compound, space group, theory, computed energy band gap [eV]
MgSr₂TeO₆, C2/m, HSE06 hybrid DFT, 4.67
W2Ru, P4/mmm, HSE12, 0.00
GaCd₃Sr, I4mm, HSE12, 0.00
AlInPSb, P4̄m2, M06-SX, 0.89